We ran PBEsol on tetragonal TiHfN2O in I4mm (+0.8% (110) biaxial strain) (remark: doubtful) and found that its static dielectric constant is 26.0.
When rhombohedral CaSb2SnO6 in R3 is calculated with r2SCAN0+SOC, the calculated band gap is 5.29 eV.
We ran PET-OMAD-S (machine-learned potential) on BAl3P3As in Pmm2 and found that its elastic Debye temperature is 505.8 K.
We ran LDA on tetragonal PdK2H2 in I4/mmm and found that its calculated band gap is 0.80 eV.
We ran r2SCAN+D3(BJ)+SOC on trigonal Pt2SnSe6 in P-3m1 (+1% (0001) biaxial strain) and found that its density of states within about 0.2 eV of the Fermi level is 0.098 states/eV per atom, its energy relative to the unstrained cell is 2.287 meV/atom and its mean in-plane stress, positive in tension is 1.565 GPa.
We ran HSE06 on monoclinic RhTi in P2/m and found that its calculated band gap is 0.00 eV. In the lab, RhTi (phase not stated) shows a band gap of 0 eV (a metal, no gap).
We ran r2SCAN on orthorhombic SnGe3Si6 in Imm2 (+1.5% (100) biaxial strain) and found that its volume is 22.7 Å³ per atom.
When rhombohedral InCu2TlCl6 in R-3 (under 2 GPa pressure) is calculated with HSE06 (remark: without LO-TO splitting), the highest zone-center phonon frequency is 300 cm⁻¹.
We ran r2SCAN on cubic Si in Ia-3 (under 4 GPa pressure) (remark: doubtful) and found that its mean linear thermal expansion coefficient at 300 K is 1.408 10⁻⁶/K and its mean Grüneisen parameter at 300 K is 0.246. Experiment gives Si (Fd-3m) at ambient pressure a Grüneisen parameter of 0.44 (298 K, heat capacity taken from Debye model, expansion and bulk modulus). Experiment gives Si (fcc, Fd-3m) at ambient pressure a linear thermal expansion coefficient of 2.5 10⁻⁶/K (293 K).
When rhombohedral In2GaNaI6 in R-3 is calculated with HSE06 (remark: without LO-TO splitting), the highest zone-center phonon frequency is 144 cm⁻¹.
We ran HISS on orthorhombic Si2CN4 in Aea2 (-1.2% [100] uniaxial strain) and found that its calculated smallest direct gap is 6.607 eV, its energy relative to the unstrained cell is 0.939 meV/atom and its uniaxial stress, positive in tension is -1.935 GPa.
When CaMgO2 in Pmmn (+0.8% biaxial strain in the (001) plane) is calculated with BLYP, the volume is 12.3 Å³ per atom.